When an O atom (bonded to 1 In, 1 Ga and 2 Zn; 3.21 Å from the defect) at an O vacancy holding two H (charge +2; as one H on metal and a hydroxyl; the missing O was bonded to 3 In and 1 Ga; nearest metals Ga at 1.9 Å, In at 2.3 Å, In at 2.4 Å, In at 2.6 Å and In at 3.5 Å) in low-density amorphous InGaZnO4 (5.53 g/cm³) is calculated with r²SCAN (remark: not checked against measurements; a learned potential made the glass; includes a lasting rearrangement of the glass; without the cell's charged background, about 0.2 eV higher per unit of positive charge; with the core hole its sign may differ), the O 1s binding energy shift without final-state effects, relative to the O average in the defect-free film is 0.77 eV and the initial-state O 1s core-level shift (CLS) from the same atom's binding energy in the pristine structure is 0.28 eV.